Computed values

Q: What does optB86b-vdW give for Au6Al (R-3)?
A: The calculated band gap Eg is 0.00 eV.

Q: What does evGW0@r2SCAN give for Cu2CdSiS3Se (Cm)?
A: The calculated band gap Eg is 1.68 eV.

Q: What does HISS give for Pd4W3V5 (I4mm) (I4mm order with 67% unlike pairs)?
A: The calculated band gap Eg is 0.00 eV.

Q: What does HSE06 hybrid DFT give for Ag4Mg2CaSr (Pmm2) (+2.4% biaxial strain in the (010) plane, other dimensions held)?
A: The calculated band gap Eg is 0.00 eV.

Task: estimate the HSE06 hybrid DFT result for SrAl2ZrO6 (R32).
Answer: calculated band gap Eg 5.13 eV

Q: What does HSE06 hybrid DFT give for Mo4ZrHfO16 (Pm) (+1.6% biaxial strain in the (001) plane, other dimensions held)?
A: The calculated band gap Eg is 4.73 eV.

Q: What does sX-LDA give for In4Ag4Se5S3 (P1) (+2% biaxial strain in the (001) plane)?
A: The calculated band gap Eg is 1.07 eV.

Q: What does r2SCAN+D3(BJ) give for TiMo3SSe7 (Pm)?
A: The calculated band gap Eg is 0.00 eV.

Task: estimate the HSE06 hybrid DFT result for Li2BaO2 (I41/amd).
Answer: calculated band gap Eg 4.22 eV

Task: estimate the PBEsol+DMFT result for Mo2TaC2 (R-3m).
Answer: calculated band gap Eg 0.00 eV

Task: estimate the HSE06 hybrid DFT result for Zn2AuCdY4 (Pmm2).
Answer: calculated band gap Eg 0.00 eV

Task: estimate the HSE12+SOC result for Ga3Cu4MgCa2 (P-4m2).
Answer: calculated band gap Eg 0.00 eV